Calculated properties

Calculations on the nearest metal to an H on metal at an O vacancy holding one H (charge +1) in amorphous In-Zn oxide (In:Zn = 2:1) with LAK ΔSCF on r²SCAN geometries (remark: not checked against measurements; a learned potential made the glass; without the cell's charged background, about 0.2 eV higher per unit of positive charge; some sites aren't minima in HSE06; some sites include a lasting rearrangement of the glass) yield a ΔE_B(In 3d) relative to the In average in the defect-free film (mean of 17 sites where the atom is In) of 0.06 eV, a lowest In 3d binding energy shift among 17 In sites with respect to the In average in the defect-free film of -0.42 eV, an E_b(In 3d, highest of 17 In sites) − E_b(In 3d, defect-free film mean) of 0.52 eV, an In 3d XPS binding energy shift from the indium average of the defect-free film, mean of the 12 sites coordinated to 4 O and 1 H of 0.15 eV and an In 3d XPS binding energy shift from the indium average of the defect-free film, mean of the 5 sites coordinated to 5 O and 1 H of -0.13 eV.
Calculations on an In atom (neighbours O at 2.07, 2.11, 2.30, 2.30 and 2.55 Å; H at 1.76 Å; nearest metal In at 3.03 Å; 1.76 Å from the defect) at an O vacancy holding one H (charge -1; as H on metal; the missing O was bonded to 2 In and 1 Ga; nearest metals In at 1.6 Å, Ga at 1.8 Å, In at 2.2 Å, In at 3.5 Å and In at 3.5 Å) in amorphous In-Ga oxide (In:Ga = 2:1) with r²SCAN ΔSCF (remark: not checked against measurements; a learned potential made the glass; it may ionize in a larger cell; metals trap two of the electrons, and in HSE06 such forms are almost never as stable as charge +1; without the cell's charged background, about 0.2 eV higher per unit of positive charge) yield an E_B(In 3d) − ⟨E_B(In 3d, defect-free film)⟩ of -0.09 eV.
Calculations on an In atom (with a share of the trapped electrons; neighbours O at 2.08, 2.10, 2.11 and 2.20 Å; nearest metal In at 2.86 Å; 2.07 Å from the defect) at an O vacancy (charge 0; the missing O was bonded to 2 In and 1 Zn; nearest metals In at 1.8 Å, Zn at 2.0 Å, In at 2.1 Å, In at 3.5 Å and Ga at 3.5 Å) in amorphous In-Ga-Zn oxide (In:Ga:Zn = 4:2:3) with LAK ΔSCF on r²SCAN geometries (remark: not checked against measurements; a learned potential made the glass) yield an E_B(In 3d) − ⟨E_B(In 3d, defect-free film)⟩ of -0.33 eV.
With HSE06 ΔSCF on r²SCAN geometries, we obtain for an In atom (neighbours O at 2.12, 2.15, 2.19, 2.21, 2.32 and 2.37 Å; nearest metal Zn at 2.99 Å) in amorphous In-Zn-O with In:Zn = 5:1 (defect-free, melt-quenched sample 4) (remark: not checked against measurements; a learned potential made the glass) an E_B(In 3d) − ⟨E_B(In 3d, defect-free film)⟩ of 0.08 eV.
With r²SCAN ΔSCF, we obtain for an In atom (with a share of the trapped electrons; neighbours O at 2.08, 2.17 and 2.19 Å; nearest metal In at 2.93 Å; 2.66 Å from the defect) at interstitial H (charge -1; as a hydroxyl; nearest metals In at 2.6 Å, In at 2.6 Å, In at 2.7 Å, In at 2.8 Å and In at 3.1 Å) in amorphous In-Ga-Zn-O (In:Ga:Zn = 10:1:1) (remark: not checked against measurements; a learned potential made the glass; it may ionize in a larger cell; metals trap two of the electrons, and in HSE06 such forms are almost never as stable as charge +1; without the cell's charged background, about 0.2 eV higher per unit of positive charge) an E_B(In 3d) − ⟨E_B(In 3d, defect-free film)⟩ of -0.13 eV.
With HSE06 ΔSCF on r²SCAN geometries, we obtain for the nearest metal to an H on metal at an O vacancy holding one H (charge +1) in amorphous In-Ga-O with In:Ga = 1:1 (remark: not checked against measurements; a learned potential made the glass; without the cell's charged background, about 0.2 eV higher per unit of positive charge; some sites aren't minima in HSE06; some sites include a lasting rearrangement of the glass) a ΔE_B(In 3d) relative to the In average in the defect-free film (mean of 7 sites where the atom is In) of 0.23 eV, a lowest In 3d binding energy shift among 7 In sites with respect to the In average in the defect-free film of -0.20 eV, an E_b(In 3d, highest of 7 In sites) − E_b(In 3d, defect-free film mean) of 0.56 eV, an In 3d XPS binding energy shift from the indium average of the defect-free film, mean of the 3 sites coordinated to 4 O and 1 H of 0.34 eV and an In 3d XPS binding energy shift from the indium average of the defect-free film, mean of the 3 sites coordinated to 5 O and 1 H of 0.06 eV.
With LAK ΔSCF on r²SCAN geometries, we obtain for an In atom (with a share of the trapped electrons; neighbours O at 2.11, 2.34, 2.43 and 2.64 Å; nearest metal In at 2.97 Å; 1.62 Å from the defect) at an O vacancy holding one H (charge -1; as H on metal; the missing O was bonded to 3 In and 1 Zn; nearest metals In at 1.6 Å, In at 2.0 Å, Zn at 2.1 Å, In at 2.7 Å and In at 3.4 Å) in amorphous In-Ga-Zn oxide (In:Ga:Zn = 5:1:3) (remark: not checked against measurements; a learned potential made the glass; it may ionize in a larger cell; metals trap two of the electrons, and in HSE06 such forms are almost never as stable as charge +1; without the cell's charged background, about 0.2 eV higher per unit of positive charge) an E_B(In 3d) − ⟨E_B(In 3d, defect-free film)⟩ of 0.03 eV.
Calculations on an In atom (neighbours O at 2.09, 2.09, 2.25 and 2.34 Å; H at 1.74 Å; nearest metal Zn at 3.03 Å; 1.74 Å from the defect) at two interstitial H from a split H2 (charge 0; as one H on metal and a hydroxyl; the metals nearest to either H are In at 1.7 Å, Zn at 2.4 Å, Zn at 2.4 Å, In at 2.8 Å and Zn at 3.4 Å) in amorphous InGaZnO4 of low density (4.75 g/cm³) with HSE06 ΔSCF on r²SCAN geometries (remark: not checked against measurements; a learned potential made the glass; the structure isn't a minimum in HSE06) yield an E_B(In 3d) − ⟨E_B(In 3d, defect-free film)⟩ of -0.08 eV.
With r²SCAN ΔSCF, we obtain for an In atom (neighbours O at 2.06, 2.13, 2.13, 2.14 and 2.23 Å; nearest metal In at 3.14 Å; 2.22 Å from the defect) at an O vacancy (charge +2; the missing O was bonded to 2 In and 1 Ga; nearest metals Ga at 2.1 Å, In at 2.2 Å, In at 2.3 Å, In at 3.1 Å and Zn at 3.4 Å) in amorphous In-Ga-Zn oxide (In:Ga:Zn = 3:1:1) (remark: not checked against measurements; a learned potential made the glass; without the cell's charged background, about 0.2 eV higher per unit of positive charge) an E_B(In 3d) − ⟨E_B(In 3d, defect-free film)⟩ of 0.21 eV.
With LAK ΔSCF on r²SCAN geometries, we obtain for an In atom (with a share of the trapped electrons; neighbours O at 2.11, 2.15 and 2.17 Å; nearest metal In at 2.71 Å; 2.01 Å from the defect) at an O vacancy with one H 3.7 Å away (charge -1; as H on metal; the missing O was bonded to 2 In and 1 Ga; the metals nearest to the vacant site are In at 2.0 Å, In at 2.0 Å, In at 3.4 Å, In at 3.4 Å and In at 3.5 Å) in amorphous In-Ga-O with In:Ga = 3:1 (remark: not checked against measurements; a learned potential made the glass; metals trap two of the electrons, and in HSE06 such forms are almost never as stable as charge +1; without the cell's charged background, about 0.2 eV higher per unit of positive charge) an E_B(In 3d) − ⟨E_B(In 3d, defect-free film)⟩ of -0.15 eV.
With LAK ΔSCF on r²SCAN geometries, we obtain for an In atom (with a share of the trapped electrons; neighbours O at 2.08, 2.17 and 2.19 Å; nearest metal Ga at 2.67 Å; 1.57 Å from the defect) at an O vacancy (charge 0; the missing O was bonded to 1 In, 1 Ga and 1 Zn; nearest metals Ga at 1.5 Å, In at 1.6 Å, Zn at 2.2 Å, Ga at 3.3 Å and Ga at 3.6 Å) in amorphous In-Ga-Zn oxide (In:Ga:Zn = 1:4:1) (remark: not checked against measurements; a learned potential made the glass) an E_B(In 3d) − ⟨E_B(In 3d, defect-free film)⟩ of 0.11 eV.
With LAK ΔSCF on r²SCAN geometries, we obtain for an In atom (neighbours O at 2.13, 2.17, 2.19, 2.22 and 2.33 Å; H at 1.91 Å; nearest metal In at 3.25 Å; 1.91 Å from the defect) at an O vacancy holding one H (charge +1; as H on metal; the missing O was bonded to 4 In; nearest metals In at 2.1 Å, In at 2.1 Å, In at 2.4 Å, In at 2.5 Å and In at 3.5 Å) in amorphous In2O3 (remark: not checked against measurements; a learned potential made the glass; without the cell's charged background, about 0.2 eV higher per unit of positive charge) an E_B(In 3d) − ⟨E_B(In 3d, defect-free film)⟩ of 0.34 eV.
With r²SCAN ΔSCF on HSE06 geometries, we obtain for an In atom (bonded to 6 O at 2.15 to 2.41 Å; bonded to the added O; 0.6 Å into the amorphous InGaZn4O7 from the interface) at interstitial O (charge 0; 2.5 Å into the amorphous InGaZn4O7 from the interface) in a stack of all-amorphous Al2O3-on-InGaZn4O7 stack (remark: atoms' shifts narrowly missed their lab check; one small model of the interface; includes a wider rearrangement of the stack; atoms move off their sites) an In 3d core-level shift (CLS) referenced to the same atom in the defect-free cell of -0.08 eV.
With LAK ΔSCF on r²SCAN geometries, we obtain for an In atom (neighbours O at 2.08, 2.10, 2.15, 2.23, 2.25 and 2.43 Å; nearest metal Zn at 2.83 Å; 2.58 Å from the defect) at interstitial H (charge +1; as a hydroxyl; nearest metals In at 2.6 Å, Ga at 2.6 Å, In at 2.7 Å, In at 3.1 Å and In at 3.2 Å) in amorphous In-Ga-Zn oxide (In:Ga:Zn = 2:1:3) (remark: not checked against measurements; a learned potential made the glass; includes a lasting rearrangement of the glass; without the cell's charged background, about 0.2 eV higher per unit of positive charge) an E_B(In 3d) − ⟨E_B(In 3d, defect-free film)⟩ of 0.06 eV.